DFT results

Q: What does G₀W₀@r2SCAN, before the exciton give for ReO2F3 [Cmce]?
A: The one-shot GW bandgap before subtracting the exciton binding energy is 7.16 eV.

Q: What does G₀W₀@r2SCAN, before the exciton give for CdAs2O6 [P-31m]?
A: The one-shot GW bandgap before subtracting the exciton binding energy is 4.92 eV.

Q: What does G₀W₀@r2SCAN, before the exciton give for Sn3Ca2O8 [C2/m]?
A: The one-shot GW bandgap before subtracting the exciton binding energy is 5.05 eV.

Task: estimate the G₀W₀@r2SCAN, before the exciton result for SiNCl [Pca2_1].
Answer: one-shot GW bandgap before subtracting the exciton binding energy 8.29 eV

Q: What does G₀W₀@r2SCAN, before the exciton give for BeCa2Si2O7 [P-42_1m]?
A: The one-shot GW bandgap before subtracting the exciton binding energy is 8.34 eV.

Task: estimate the G₀W₀@r2SCAN, before the exciton result for delafossite silver indium oxide [R-3m].
Answer: one-shot GW bandgap before subtracting the exciton binding energy 1.84 eV

Task: estimate the G₀W₀@r2SCAN, before the exciton result for Zn2GeSiN4 [P2_1].
Answer: one-shot GW bandgap before subtracting the exciton binding energy 4.45 eV

Task: estimate the G₀W₀@r2SCAN, before the exciton result for In5As3S3 [Pmm2].
Answer: one-shot GW bandgap before subtracting the exciton binding energy 1.12 eV

Task: estimate the G₀W₀@r2SCAN, before the exciton result for GaMgLiF6 [P4_2nm].
Answer: one-shot GW bandgap before subtracting the exciton binding energy 11.66 eV

Q: What does G₀W₀@r2SCAN, before the exciton give for Cs2SCl6 [Fm-3m]?
A: The one-shot GW bandgap before subtracting the exciton binding energy is 3.94 eV.

Q: What does G₀W₀@r2SCAN, before the exciton give for cadmium telluromolybdate [P-42_1m]?
A: The one-shot GW bandgap before subtracting the exciton binding energy is 5.05 eV.

Task: estimate the G₀W₀@r2SCAN, before the exciton result for magnesium hafnate [R-3].
Answer: one-shot GW bandgap before subtracting the exciton binding energy 7.62 eV